Calculated properties

PBEsol+DMFT predicts that neutral tellurium on the titanium site in orthorhombic As2 Te2 Ti1 Zr1 (space group Imm2) (30 atoms per supercell) has a largest lasting moment of a d shell in the paramagnet of 0.081 μB and a largest instantaneous moment of a d shell of 1.612 μB.